Calculated properties

Calculations on rhombohedral CdIn4P4S (R3m, No. 160) with TASK yield a hole effective mass m_h* harmonically averaged over directions of 0.271 m₀.
With DFT-PBEsol, we obtain for trigonal BaZnOTe (P3m1, No. 156) a hole effective mass m_h* harmonically averaged over directions of 0.278 m₀, a G_Hill of 19.84 GPa, a Young's modulus (Voigt–Reuss–Hill average) of 52.28 GPa, an elastic stiffness constant C11 of 94.07 GPa and an elastic stiffness constant C12 of 44.73 GPa.
With DFT (LDA), we obtain for tetragonal CuAlBr4 (I-4, No. 82) (remark: doubtful) a hole effective mass m_h* harmonically averaged over directions of 2.403 m₀.
Calculations on monoclinic Rb2CuAgZn2Se4 (C2/m, No. 12) with HISS yield a hole effective mass m_h* harmonically averaged over directions of 0.798 m₀, a G_Hill of 6.83 GPa, a Young's modulus (Voigt–Reuss–Hill average) of 18.37 GPa, a max. Γ phonon freq. (computed cell) of 310.6 cm^-1, a Poisson's ratio ν_H in the Hill approximation of 0.346 and a polycrystalline P-wave velocity of 2.462 km s⁻¹.